Simulation summary

Q: What does ωB97X-D3(BJ) give for the gas-phase proton-transfer reaction Si(OCH3)4 + HI → SiI(OCH3)3 + CH3OH?
A: The newly formed Si–I bond distance in product 1 is 2.44 Å, the first-product Mayer bond order for the newly created Si–I bond is 1.07, the first product's Hirshfeld charge on silicon is 0.48 e, the H-O distance (new bond, second product) is 0.96 Å and the Mayer bond order between the newly bonded H and O atoms in the second product is 0.98.